Simulation summary

Task: estimate the rev-vdW-DF2 result for cinnabar-type HgSe (P3221, No. 154) (under 1 GPa pressure).
Answer: direction-averaged hole mass m_h (harmonic mean) 0.966 m0
Experiment gives HgSe (zinc blende, F-43m) at ambient pressure a hole mass of 0.78 m_e (single value).

Q: What does SevenNet-0+D3(BJ) (machine-learned potential) give for NaHS (P21/m) (on the lattice of NaHSe)?
A: The shear modulus (VRH average) is 5.34 GPa, the E_VRH is 13.84 GPa, the Hill-averaged Poisson ratio is 0.297, the longitudinal wave velocity of the polycrystalline aggregate is 3.276 km/s, the S-wave velocity of the polycrystalline material is 1.761 km/s and the Debye temperature from elastic constants is 223.2 K.

Q: What does PBEsol give for HfTi2C4 (Immm, No. 71)?
A: The electronic density of states near the Fermi level (within about 0.2 eV) is 0.286 states/eV per atom, the shear modulus (VRH average) is 134.4 GPa, the E_VRH is 345.1 GPa, the Hill-averaged Poisson ratio is 0.284, the longitudinal wave velocity of the polycrystalline aggregate is 7.347 km/s and the S-wave velocity of the polycrystalline material is 4.037 km/s.

Task: estimate the r2SCAN result for Sr3V2O8 (C2, No. 5) (under biaxial strain of -0.8% in the (001) plane) (remark: doubtful).
Answer: direction-averaged hole mass m_h (harmonic mean) 1.995 m0

Task: estimate the PET-OMat-S (machine-learned potential) result for C11b Cr2Al (I4/mmm, No. 139).
Answer: V/N 13 Å³/atom

Q: What does SCAN give for RbTaP2O8 (C2/m, No. 12)?
A: The CBM effective mass is 1.29 m0.

Q: What does PBEsol+U give for ScAlSi2 (P-3m1, No. 164)?
A: The electronic density of states near the Fermi level (within about 0.2 eV) is 0.271 states/eV per atom.

Q: What does r2SCAN give for Pd5Al (Cmmm, No. 65) (remark: doubtful: the average over energy may be far from the value at the Fermi level itself, and can even change the other way)?
A: The electronic density of states near the Fermi level (within about 0.2 eV) is 0.819 states/eV per atom.

Task: estimate the mBEEF result for Ta2WVS8 (P3m1) (remark: doubtful).
Answer: magnetization M 0.1 Bohr magnetons per atom

Task: estimate the HSE06 result for Zr2PdNiCu2In2 (P-4m2, No. 115).
Answer: calculated bandgap energy 0.0 eV

Task: estimate the PET-MAD-S 1.6 (machine-learned potential) result for Sb2Au2Sn (P3m1, No. 156).
Answer: shear modulus (VRH average) 12.30 GPa, E_VRH 34.57 GPa, second-order elastic constant C11 73.33 GPa, second-order elastic constant C12 46.72 GPa, second-order elastic constant C13 58.95 GPa and second-order elastic constant C33 77.57 GPa

Task: estimate the PET-OMat-S (machine-learned potential) result for ScNbMnFe (P42/mmc).
Answer: V/N 15 Å³/atom